Calculated properties

crystal; space group; system; experiment; theory; remark; result
CaAs2P; P-1; (10-1) surface; -; DFT-r2SCAN; -; surface energy γ 0.67 J/m²
Li2Mn5F12; P21/c; -; -; r2SCAN+U; -; net magnetization 0.00 μB per atom
monoclinic Tm2(CN2)3; -; -; -; DFT-r2SCAN; -; B_0 119 GPa
Mo2BC (010) surface; Cmcm, no. 63; -; -; the study of adsorption in BEEF-vdW (on RPBE's structures); -; "Bayesian error estimate σ for the adsorption energy of hydrogen (BEEF-vdW) 0.09 eV; Bayesian error estimate σ for the adsorption energy of nitrogen (BEEF-vdW) 0.12 eV; BEEF-vdW ensemble standard deviation of E_ads(H) − E_ads(N) 0.12 eV"
Pd4Si; Cmmm, no. 65; -; Pd4Si (amorphous): bulk modulus 182 GPa (293 K); DFT-r2SCAN; -; B_0 175 GPa
Ru3Ir; P63/mmc; -; -; DFT-r2SCAN; -; "elastic shear modulus 199 GPa; Young's modulus (Y) 503 GPa"
In3GaSb4; I-42m; (001) surface; -; r2SCAN+rVV10; -; surface energy γ 0.73 J/m²
Ti15WO32; P-4m2, no. 115; -; -; r2SCANh; -; "volumetric mass density 4.30 g cm⁻³; ΔE vs. competing phases 18 meV atom⁻¹"
Tl2Pb2Te3 (10-1) surface; C2/c, no. 15; -; -; r2SCAN+rVV10; perhaps lowered by a distortion; surface energy γ 0.33 J/m²
MnFeP2; Pmc21; (110) surface, slab: large; -; learned potential, on a structure that it relaxed and DFT didn't; -; MLIP adsorption energy of O (MLIP-relaxed structure, no DFT relaxation) 0.377 eV
MoGeAs (10-1) surface; C2/m, no. 12; -; -; DFT-r2SCAN; -; surface energy γ 1.25 J/m²
Pd2Se3; R-3m; -; -; r2SCAN+rVV10; -; "volumetric mass density 7.65 g cm⁻³; ΔE vs. competing phases 46 meV atom⁻¹; cohesive energy 3.70 eV/atom; DOS(E_F) 0.32 per eV per atom"